DFT results

Within r²SCAN+rVV10 on rev-vdW-DF2 geometries, an ordered monolayer of the phosphonic acid C12H27O3P (R-PO(OH)2 → RPO3* + H2, R = dodecyl) on bare Ir(111) (3.93 molecules per nm², 1 per cell) (remark: not checked against measurements) is found to have a work function Φ of the uncoated substrate of 5.63 eV.
Within BEEF-vdW on rev-vdW-DF2 geometries, an ordered monolayer of the phosphonic acid C12H24F3O3P (R-PO(OH)2 → RPO3H* + ½ H2, R = 12,12,12-trifluorododecyl) on unmodified aluminum (111) (3.63 molecules/nm², 1 per cell) (remark: not checked against measurements) is found to have a work function Φ of the uncoated substrate of 4.29 eV.
Within BEEF-vdW on rev-vdW-DF2 geometries, an ordered monolayer of the thiol C10H5F17S (R-SH → RS* + ½ H2, R = 1H,1H,2H,2H-perfluorodecyl) on bare Cu(110) (3.19 molecules per nm², 2 per cell) (remark: not checked against measurements) is found to have a work function Φ of the uncoated substrate of 4.66 eV.